[r²SCAN+U] Cs3TlNi2F9 (space group P-3m1): electron effective mass = 0.77 electron masses
[r2SCAN] K3PmDy2O6 (space group C2/m): electron effective mass = 0.70 electron masses
[r²SCAN+rVV10] CsNpTe2Cl (space group P21/m): electron effective mass = 9.00 electron masses
[r2SCAN] BaTiOF4 (space group Pbcm): electron effective mass = 5.60 electron masses
[r²SCAN+rVV10] Sr2GaAlSe5 (space group Cmc21): electron effective mass = 0.38 electron masses
[r2SCAN] Ca2InS4 (space group P-1): electron effective mass = 1.40 electron masses
[r²SCAN+rVV10] Cs3AsSe4 (space group Pnma): electron effective mass = 1.20 electron masses
[r2SCAN] BaMgZnS3 (space group Cmcm): electron effective mass = 0.48 electron masses
[r2SCAN] HgCrO4 (space group Cmcm): electron effective mass = 1.60 electron masses
[r2SCAN] Mg2SnGeP4 (space group I-4): electron effective mass = 0.56 electron masses
[r2SCAN] Fr2AmTe3O12 (space group R-3m): electron effective mass = 5.50 electron masses
[r²SCAN+U+rVV10] Cs3AgMn2Br8 (space group P-3m1): electron effective mass = 0.51 electron masses
[r2SCAN] SrB4O6F2 (space group P-1): electron effective mass = 0.65 electron masses
[r²SCAN+rVV10] CsCeMnTe3 (space group Cmcm): electron effective mass = 24.00 electron masses
[r²SCAN+rVV10] Cs3Tm3PuS8 (space group R-3m): electron effective mass = 9.60 electron masses
[r2SCAN] Ca2BeP2 (space group Cmc21): electron effective mass = 0.54 electron masses
[r²SCAN+rVV10] CsBiBeS3 (space group P21/m): electron effective mass = 0.76 electron masses
[r²SCAN+U] Fe9Ti7O24 (space group P1): electron effective mass = 14.00 electron masses
[r²SCAN+U] Ti2VO4 (space group Fdd2): electron effective mass = 2.10 electron masses
[r²SCAN+rVV10] Y2NBr3 (space group C2/m): electron effective mass = 1.40 electron masses
[r²SCAN+U] Nb3Mo(PO4)6 (space group R3): electron effective mass = 6.90 electron masses
[r²SCAN+U] BaTmFe4O7 (space group P21): electron effective mass = 19.00 electron masses
[r²SCAN+rVV10] C2H3N3O5SZn2 (space group Pnma): electron effective mass = 4.10 electron masses
[r²SCAN+U] TaWO4 (space group Cmmm): electron effective mass = 0.84 electron masses